* Ba3Au intermetallic [Immm, No. 71]: GGA-PBEsol magnetization M 0.0 Bohr magnetons per atom
* KTa(PO4)2 [C2/c, No. 15]: r²SCAN magnetization M 0.0 Bohr magnetons per atom